Calculated properties

We ran r2SCAN on BiCu4P10 in R3m, no. 160 and found that its Fermi-level DOS including spin-orbit effects is 0.22 per eV per atom.
We ran r2SCAN on La2NaO6Pt in P2_1/c, no. 14 and found that its shortest Pt–O distance is 1.97 Å, its shortest Na–O distance is 2.23 Å and its shortest La–O distance is 2.40 Å.
When MgPdSc4Zn2 in R-3m, no. 166 is calculated with r2SCAN, the C_abs/V of a small sphere in water (400–700 nm) is 22 μm²/μm³ and the C_abs/V of a small sphere in water (700–1350 nm) is 7.6 μm²/μm³.
We ran r2SCAN on MnTe2Zr6 in P-62m, no. 189 and found that its bare Drude plasma energy is 2.49 eV, its smallest eigenvalue of the unscreened plasma frequency tensor is 1.59 eV, its position of the lowest plasmon resonance is 17.65 eV, its absorptance averaged over the solar spectrum in the opaque limit is 43 %, its luminous transmittance T_lum for a 10 nm thin film is 22 % and its hyperbolic window width is 0.00 eV.
We ran r2SCAN on SbTiV in Pmmn, no. 59 and found that its N(E_F) is 0.41 per eV per atom.
When In6GaBi2 in C2/m is calculated with r2SCAN+rVV10, the occupation n_5s per In atom is 1.3, the mean energy of the filled indium 5s states measured from the Fermi level is -4.72 eV, the occupation n_5p per In atom is 1.7, the mean energy of the filled indium 5p states measured from the Fermi level is -3.65 eV, the occupation n_4s per Ga atom is 1.5 and the mean energy of the filled gallium 4s states measured from the Fermi level is -5.03 eV.
We ran r2SCAN on P2SSc4Se in I-4m2, no. 119 and found that its imaginary part of the dielectric constant due to interband transitions at 0.5 eV is 12, its imaginary part of the dielectric constant due to interband transitions at 0.75 eV is 14, its imaginary part of the dielectric constant due to interband transitions at 1 eV is 5.1, its imaginary part of the dielectric constant due to interband transitions at 1.25 eV is 2.7, its imaginary part of the dielectric constant due to interband transitions at 1.5 eV is 1.9 and its imaginary part of the dielectric constant due to interband transitions at 2 eV is 4.0.
We ran r2SCAN on Ba6RhPt2Au in R3 (remark: metallic, and in good metals electrons carry most of the heat) and found that its ratio of bulk to shear moduli (K/G) is 2.51, its longitudinal speed of sound is 2.48 km s⁻¹, its v_t is 1.27 km s⁻¹, its average elastic wave velocity v_m is 1.42 km s⁻¹, its Debye temperature is 124 K and its theoretical minimum κ_L is 0.24 W m⁻¹ K⁻¹.
We ran r2SCAN on CaGe2Pt2 in C2/m, no. 12 and found that its N_3d(E_F) of Ca in states/(eV·Ca atom) is 0.21, its N_5d(E_F) of Pt in states/(eV·Pt atom) is 0.21, its N_4s(E_F) of Ge in states/(eV·Ge atom) is 0.048 and its N_4p(E_F) of Ge in states/(eV·Ge atom) is 0.29.
When Ir3LaPd2 in P6/mmm, no. 191 is calculated with r2SCAN, the shortest Ir–Ir distance is 2.65 Å, the shortest Ir–Pd distance is 2.68 Å and the shortest La–Pd distance is 3.06 Å.
When YAgAu3 in P21/m is calculated with r2SCAN, the average Bader volume per Y atom is 13.9 Å3, the average Bader volume per Ag atom is 17.9 Å3 and the average Bader volume per Au atom is 21.7 Å3.
When AlCuHf2 in P4/mmm, no. 123 is calculated with r2SCAN, the worst-axis resistivity scaling figure of merit ρ_0 × λ is 23.9 ×10⁻¹⁶ Ω m².
When O5PuSr in C2/c, no. 15 is calculated with r2SCAN, the computed minimum direct energy gap is 0.61 eV and the computed band-gap energy (incl. SOC) is 0.35 eV.
When O4Rb4Si in C2/c, no. 15 is calculated with r2SCAN, the shortest Si–O distance is 1.66 Å and the shortest Rb–O distance is 2.71 Å.
When AuTiZn2 in F-43m, no. 216 is calculated with r2SCAN, the second-order elastic constant C11 is 141 GPa, the second-order elastic constant C12 is 133 GPa and the second-order elastic constant C44 is 68.9 GPa.
We ran r2SCAN on In4Pd4Sc3 in Immm, no. 71 and found that its bare Drude plasma energy is 3.57 eV, its smallest eigenvalue of the unscreened plasma frequency tensor is 2.73 eV, its position of the lowest plasmon resonance is 11.48 eV, its −Re(ε)/Im(ε) at a wavelength of 633 nm is 0.44, its absorptance averaged over the solar spectrum in the opaque limit is 37 % and its luminous transmittance T_lum for a 10 nm thin film is 32 %.
We ran r2SCAN+rVV10 on K4Se2SnTe2 in Pnma, no. 62 and found that its ratio of bulk to shear moduli (K/G) is 1.87, its longitudinal speed of sound is 2.75 km s⁻¹, its v_t is 1.54 km s⁻¹, its average elastic wave velocity v_m is 1.71 km s⁻¹, its Debye temperature is 153 K and its theoretical minimum κ_L is 0.29 W m⁻¹ K⁻¹.
When FeO6PtSb in P-31c, no. 163 is calculated with r2SCAN+U, the net magnetic moment μ is 0.00 μB/atom.
When Au2GeTe in R-3m, no. 166 is calculated with r2SCAN, the imaginary part of the dielectric constant due to interband transitions at 3 eV is 10 and the imaginary part of the dielectric constant due to interband transitions at 5 eV is 5.0.
When Ag15InSn4 in P4/mmm, no. 123 is calculated with r2SCAN, the Fermi-level DOS including spin-orbit effects is 0.31 per eV per atom.
We ran r2SCAN+rVV10 on Ba2CaPt4Sb3 in P-4m2, no. 115 and found that its average Ba Bader charge is 1.28 e, its average Ca Bader charge is 1.32 e, its average Pt Bader charge is -1.10 e and its average Sb Bader charge is 0.17 e.
When BaCoRuAs2 in I-4m2 is calculated with r2SCAN, the atomic volume is 20.5 Å^3/atom.
We ran r2SCAN+rVV10 shifted to the HSE06 gap on Cl2IIn3 in I4/mmm, no. 139 and found that its computed blueshift of the absorption onset from the bandgap is 0.46 eV, its photon energy at which the direct absorption coefficient reaches 10 μm⁻¹ is 2.51 eV, its direct optical absorption coefficient α at λ = 589 nm is 5.8 per μm and its ideal solar cell efficiency η (thickness L = 0.5 μm, direct absorption) is 23.0 %.
We ran r2SCAN on Fe4CoPtSi2 in P-4m2 and found that its average Bader volume per Fe atom is 10.3 Å3, its average Bader volume per Co atom is 11.3 Å3, its average Bader volume per Pt atom is 18.1 Å3 and its average Bader volume per Si atom is 11.5 Å3.